DFT results

Compound, Symmetry, Functional, Result, experimental value
B2 Lu1 Ru3, P6/mmm, r²SCAN, density 10.77 g/cm³; energy above competing phases -12 meV/atom; cohesive energy 6.44 eV/atom; states at Fermi level 0.59 per eV per atom, -
Li2 O5 Si2, Ccc2, r²SCAN, density 2.46 g/cm³; energy above competing phases -2 meV/atom; cohesive energy 5.80 eV/atom, density 2.454 g/cm³ (orthorhombic)
O1 Sb1 Se2 Y1, C2/m, r²SCAN, density 5.55 g/cm³; energy above competing phases 24 meV/atom; cohesive energy 4.74 eV/atom, -
F5 Th1 Tl1, P21/m, r²SCAN, density 7.38 g/cm³; cohesive energy 5.48 eV/atom, -
Br1 I2 Pr1, Cmcm, r²SCAN+rVV10, density 5.42 g/cm³; energy above competing phases 5 meV/atom, -
F1 I1 Sn1, P4/nmm, r²SCAN+rVV10, density 5.78 g/cm³; energy above competing phases 55 meV/atom; cohesive energy 3.37 eV/atom, -
Be1 Pt2 Sc1, Amm2, r²SCAN, density 12.24 g/cm³; energy above competing phases 181 meV/atom; cohesive energy 5.71 eV/atom; states at Fermi level 0.31 per eV per atom, -
Be2 C1 N2 Ti2, R-3m, r²SCAN, density 4.35 g/cm³; energy above competing phases 70 meV/atom; cohesive energy 6.11 eV/atom; states at Fermi level 0.25 per eV per atom, -